Simulation summary

## V_O + N near the interface of a-Al2O3 on a-InGa3Zn2O8, at a depth of 0.4 Å in amorphous Al2O3 from interface 2
HISS results
remark: one site in one model; includes a wider rearrangement of the stack; an unsure charge correction; the same calculation in HSE06 missed its lab check
ε(+4/+3) − E_VBM, a-InGa3Zn2O8: 2.22 eV
ε(+4/+2) − E_VBM, a-InGa3Zn2O8: 2.37 eV

## O vacancy in the vicinity of the a-InGa3Zn2O8/a-HfO2 interface, at a depth of 0.7 Å in amorphous InGa3Zn2O8 from interface 2
HISS results
remark: one site in one model; one charge is only metastable; the glass itself may hold the carrier; a lower structure may be missing; the same calculation in HSE06 missed its lab check
ε(+2/+1) − E_VBM, a-InGa3Zn2O8: 4.65 eV
ε(+2/0) − E_VBM, a-InGa3Zn2O8: 3.92 eV